Calculated properties

| formula | space group | theory | remark | result |
|---|---|---|---|---|
| Bi6RuO12 | P-1 | r²SCAN | - | average phonon frequency of the Bi atoms 103 cm^-1; average phonon frequency of the Ru atoms 254 cm^-1; average phonon frequency of the O atoms 337 cm^-1 |
| FeCr2SeS3 | Cm | r2SCAN+U | without LO-TO splitting | maximum zone-center phonon frequency (no LO-TO splitting) 363 cm^-1 |